First-principles data

compound  symmetry  theory  remark  total energy with respect to the I41/a structure [meV atom⁻¹]
PbWO$_{4}$ (lead tungstate)  Cmcm  DFT (r2SCAN)  doubtful: two programs disagree under PBEsol  67.72